First-principles data

the reaction CH2CO* → CH2* + CO* on Al/Ru-terminated RuAl(110) by RPBE//rev-vdW-DF2 (remark: the saddle is mainly another motion than the bond's breaking) -> E_a from the adsorbed reactant 0.41 eV, E_TS − E(gas-phase reactant) -0.76 eV
CH₃NCHCCH₂* dissociating to CH₂CCHNCH₂* + H* on Al/Cu-terminated θ-CuAl₂(101) by RPBE//rev-vdW-DF2 -> E_a from the adsorbed reactant 1.44 eV
reaction SiH3Cl* → SiH3* + Cl* on Si-terminated IrSi(011) (axes b < a < c) precovered with 4.4 PF3 per nm², 1.57 nm² cell by optB88-vdW//rev-vdW-DF2 (remark: the same calculation in rev-vdW-DF2 missed its lab check on clean surfaces' barriers; only an estimate, as no saddle converged) -> E_a from the adsorbed reactant 0.73 eV, E_TS − E(gas-phase reactant) 0.33 eV
reaction Ti(CH3CH(CH2)O)(CH3CH(CH3)O)3* → Ti(CH3CH(CH3)O)3* + CH3CH(CH2)O* on Si/Ti-terminated C54-TiSi2(131) (axes a < b < c) by r2SCAN+rVV10//rev-vdW-DF2 (remark: the same calculation in rev-vdW-DF2 missed its lab check; the saddle has no imaginary mode on a rigid slab) -> E_a from the adsorbed reactant 0.18 eV
SiH₃Cl* → SiH₃* + Cl* over Si-terminated tetragonal WSi₂(112) in the presence of 4.0 N(CH₃)₂ per nm², 1.24 nm² cell by RPBE//rev-vdW-DF2 (remark: the barrier may be too high, as the path starts above the reactants' lowest state; the reactant is unbound in this method, so this means little) -> E_a from the adsorbed reactant 2.53 eV
Ir(hfac)(CO)₂(ads) → Ir(CF₃C(O)CC(CF₃)O)(CO)₂(ads) + H(ads) on Ir(111) bearing 15.5 Zn atoms per square nanometre, 1.61 nm² cell, hfac: hexafluoroacetylacetonate by rev-vdW-DF2 (remark: this method missed its lab check on clean surfaces' barriers) -> E_a from the adsorbed reactant 2.26 eV, E_TS − E(gas-phase reactant) 1.16 eV
dissociation of adsorbed CH₃CH(CH₃)OH into adsorbed CH₃C(CH₃)OH and H on PF₃-precovered Ru(0001) (2.9 PF₃ per nm²), 1.02 nm² cell by rev-vdW-DF2 (remark: this method missed its lab check on clean surfaces' barriers) -> E_a from the adsorbed reactant 0.82 eV, ΔE_a,app (covered − clean), with gas-phase reference states -0.16 eV
reaction Cu(CF3C(O)CC(CF3)O)(vtms)* → Cu(vtms)* + CF3C(O)CC(CF3)O* on Al/Cu-terminated η2-CuAl(001) (axes b < c < a), vtms: vinyltrimethylsilane, SiC5H12 by rev-vdW-DF2 (remark: this method missed its lab check) -> E_a from the adsorbed reactant 0.10 eV
reaction MoHCp(CO)3* → MoH(cyclo[CCHCHCHCH])(CO)3* + H* on Mo(110) precovered with 1.7 (Cp) per nm², 1.75 nm² cell by RPBE//rev-vdW-DF2 (remark: an adsorbed state may be short-lived; it may split as it lands; the barrier may be too high, as the path starts above the reactants' lowest state) -> E_a from the adsorbed reactant 2.03 eV
the reaction SiH2I2* → SiHI2* + H* on Si-terminated tetragonal MoSi2(112) precovered with 5.6 I per nm², 1.24 nm² cell by RPBE//rev-vdW-DF2 (remark: the surface itself rearranges; the barrier may be far too high, as the path may not begin at the reactant's lowest pose; the layer rearranges into a higher form than its reference, and a lower one may exist; the search may have missed a lower arrangement of the layer; the reactant is unbound in this method, so this means little) -> E_a from the adsorbed reactant 2.53 eV
reaction Rh(cyclo[CH2CH2CHCHCH2CHCHCH])(Cp)* → Rh(Cp)* + cyclo[CH2CH2CHCHCH2CHCHCH]* on Rh(100) by optB88-vdW//rev-vdW-DF2 (remark: the same calculation in rev-vdW-DF2 missed its lab check; an adsorbate's ring lies on the surface, and has nearly left its metal; close to its periodic image, so may depend on the cell's size; DFT didn't follow the whole path; an earlier saddle may be higher) -> E_a from the adsorbed reactant 0.44 eV
*Mo(NH)I₃ → *Mo(HI)NI₂ on β-Mo₂N(001) (Mo/N termination) by rev-vdW-DF2 (remark: this method missed its lab check; the program warned about an electronic state; only an estimate, as no saddle converged) -> E_a from the adsorbed reactant 2.59 eV
the reaction CH3* → CH2* + H* on Al-terminated Al3Ti(110) precovered with 12.1 C per nm², 1.4 nm² cell by optB88-vdW//rev-vdW-DF2 (remark: the same calculation in rev-vdW-DF2 missed its lab check on clean surfaces' barriers; the surface itself rearranges; the layer rearranges into a lower form than its reference; the layer has a lower arrangement that the search missed; counts from the reactant's rearranged layer; the search may have missed a lower arrangement of the layer; may include a further rebuilding of the surface) -> E_a from the adsorbed reactant 1.21 eV
decomposition of chemisorbed or physisorbed SiClI₃ to surface-bound SiClI₂ and I on Co/Si-terminated CoSi₂(110) by optB88-vdW//rev-vdW-DF2 (remark: the same calculation in rev-vdW-DF2 missed its lab check) -> E_a from the adsorbed reactant 0.08 eV, E_TS − E(gas-phase reactant) -1.12 eV
CH₃OH(ads) → CH₃(ads) + OH(ads) on Al-terminated ZrAl3-type ZrAl₃(110) by rev-vdW-DF2 (remark: this method missed its lab check; a lower path, on which other bonds change too, may exist) -> E_a from the adsorbed reactant 1.26 eV, E_TS − E(gas-phase reactant) 0.47 eV
reaction HfH(cyclo[CCHCHCHCH])CpCl* → HfH(cyclo[CCHCHCHCH])Cl* + (Cp)* on Hf/N-terminated HfN(100) by RPBE//rev-vdW-DF2 (remark: the barrier may be far too high, as the path may not begin at the reactant's lowest pose; the saddle is mainly another motion than the bond's breaking) -> E_a from the adsorbed reactant 0.77 eV
the reaction Ni(iPr-dad)2* → Ni(iPr-dad)* + iPr-dad* on Ni/Si-terminated NiSi(111) precovered with 2.6 Si per nm², 1.54 nm² cell, iPr-dad: 1,4-diisopropyl-1,4-diazabutadiene by r2SCAN+rVV10//rev-vdW-DF2 (remark: the same calculation in rev-vdW-DF2 missed its lab check on clean surfaces' barriers; the saddle has no imaginary mode on a rigid slab; the surface itself rearranges; DFT didn't follow the whole path) -> E_a from the adsorbed reactant 0.45 eV, E_TS − E(gas-phase reactant) -1.35 eV
reaction Ni(tmeda)Cl2* → Ni(CH3N(CH2)CH2CH2N(CH3)CH3)Cl2* + H* on Al-terminated Ni2Al3(10-11), tmeda: tetramethylethylenediamine by r2SCAN+rVV10//rev-vdW-DF2 (remark: the same calculation in rev-vdW-DF2 missed its lab check; may be bound too weakly, as this method favours another spin; it probably has a faster way to split) -> E_a from the adsorbed reactant 1.41 eV, E_TS − E(gas-phase reactant) -3.06 eV
the reaction Pt(CH2CHCH2)2* → Pt(CH2CHCH2)* + CH2CHCH2* on Si-terminated PtSi(011) (axes b < a < c) precovered with 2.5 H per nm², 1.58 nm² cell by optB88-vdW//rev-vdW-DF2 (remark: the same calculation in rev-vdW-DF2 missed its lab check on clean surfaces' barriers; the saddle is mainly another motion than the bond's breaking) -> E_a from the adsorbed reactant 0.34 eV, E_TS − E(gas-phase reactant) -3.45 eV, ΔE_a,app (covered − clean), with gas-phase reference states -0.03 eV
reaction Al(CH3)* → Al* + CH3* on Al/Rh-terminated RhAl(110) precovered with 5.9 P per nm², 1.01 nm² cell by optB88-vdW//rev-vdW-DF2 (remark: the same calculation in rev-vdW-DF2 missed its lab check on clean surfaces' barriers; the surface itself rearranges; the barrier may be too low, as DFT didn't follow the whole path) -> E_a from the adsorbed reactant 1.40 eV, E_TS − E(separately adsorbed products) 1.23 eV, ΔE_a,app (covered − clean), with gas-phase reference states -0.13 eV
loss of a C atom from CH₂C* to the Al-terminated NiAl(100) surface, leaving CH₂* + C* by r2SCAN+rVV10//rev-vdW-DF2 (remark: the same calculation in rev-vdW-DF2 missed its lab check) -> E_a from the adsorbed reactant 1.52 eV